First-principles data

| Compound | Space group | Case | Functional | Result |
|---|---|---|---|---|
| Sr2LaTaO6 | R-3 | on the lattice of Ca2LaTaO6 | SevenNet-l3i5 (machine-learned potential) | C11 229.7 GPa; C12 159.9 GPa; C13 102.1 GPa; C33 183.8 GPa; C44 -23.89 GPa |
| C₂H₁₂Ga₂N₂ | P2₁/c, monoclinic | 1.5 GPa | HSE06+D3 | calculated minimum direct energy gap 6.002 eV |